optB88-vdW//rev-vdW-DF2 run on elementary step CH2CH* + * → CH2* + CH* on Rh(111) (remark: the same calculation in rev-vdW-DF2 missed its lab check) finished: activation barrier from the adsorbed reactant = 0.93 eV
RPBE//rev-vdW-DF2 run on reaction Ru(C2H5)Cp(CO)* → Ru(C2H5)(Cp)* + CO* on Ru(10-11) (remark: a bond is so stretched that an adsorbate may be little more than its pieces; the barrier may be far too high, as the path may not begin at the reactant's lowest pose; the path may not begin at the reactant's pose) finished: activation barrier from the adsorbed reactant = 0.61 eV
r²SCAN+rVV10//rev-vdW-DF2 run on the reaction Si(CH3)2* → SiCH3* + CH3* on Mo(110) (remark: the same calculation in rev-vdW-DF2 missed its lab check) finished: activation barrier from the adsorbed reactant = 0.22 eV
r²SCAN+rVV10//rev-vdW-DF2 run on the reaction CH3CH2C(O)CHCCHCH* → CH3CH2C(O)CHCCHC* + H* on Ir(211) (remark: the same calculation in rev-vdW-DF2 missed its lab check) finished: activation barrier from the adsorbed reactant = 0.83 eV
RPBE//rev-vdW-DF2 run on elementary step SiH3Cl* → SiH2Cl* + H* on the Si termination of C54-TiSi2(111) at 8.8 nm⁻² Si precoverage, 1.36 nm² cell (remark: the reactant is unbound in this method, so this means little) finished: activation barrier from the adsorbed reactant = 1.09 eV
RPBE//rev-vdW-DF2 run on reaction Al(C2H5)(MeCp)* → Al(MeCp)* + C2H5* on Al/Sc-terminated Al3Sc(111) finished: activation barrier from the adsorbed reactant = 0.56 eV
RPBE//rev-vdW-DF2 run on dissociation of adsorbed CH3CCH into CH3CC* and H* on Si-terminated t-MoSi2(112) (tetragonal) finished: activation barrier from the adsorbed reactant = 0.97 eV, energy of the transition state relative to the gas-phase reactant = -0.30 eV